Simulation summary

Within rev-vdW-DF2, the band of the wag of GeH2 bonded to two Si (mixed with the twist of GeH2 bonded to two Si; one mode per cell) at the reacting site before the step Cl* + H* → HCl(g) (with one atom from each of two neighbouring top atoms that aren't dimerised (SiH-Cl and GeH-H); each site atom also has an outer H) on H/Si(001)-(2×1) (fully covered apart from the reacting sites) (2.4 nm² cell) is found to have a harmonic vibrational wavenumber ν̃ of 559 cm⁻¹.
Within PBE0-D4//rev-vdW-DF2, the sublimation Nb2(C6H7P)4Cl8(s) → Nb2(C6H7P)4Cl8(g) (C6H7P has SMILES Pc1ccccc1) (molecular crystal, space group Pbca, 4 formula units per primitive cell) (remark: the same calculation in rev-vdW-DF2 missed its lab check on differences between like compounds) is found to have a static sublimation energy without vibrational contributions of 248.3 kJ/mol, a sublimation enthalpy at 298 K from the static energy with a −2RT correction of 243.4 kJ/mol and a dispersion component (D4) of the static energy of sublimation of 251.6 kJ/mol.
Within rev-vdW-DF2, acac(ads) + N2H4(ads) → Hacac(ads) + NH2NH(ads) on Ir(211) (Hacac: acetylacetone (enol), acac: acetylacetonate) (remark: not checked against measurements) is found to have a reaction energy for separately adsorbed reactants and products of 0.07 eV.
the splitting of adsorbed HCHO into adsorbed CH2 and one oxygen adatom on the silicon-terminated (10-11) plane of hexagonal MoSi2 was studied in harmonic transition-state theory on r²SCAN+rVV10//rev-vdW-DF2 (remark: the same calculation in rev-vdW-DF2 missed its lab check on barriers), where its log10 of the forward rate constant in s⁻¹ at 200 °C equals 1.5, its log10 of the forward rate constant in s⁻¹ at 300 °C equals 3.6, its log10 of the forward rate constant in s⁻¹ at 400 °C equals 5.0, its log10 kb (s⁻¹ per site, unit coverages) at 300 °C equals -6.6 and its log10 of the reaction probability per incident gas molecule at 300 °C equals 0.0.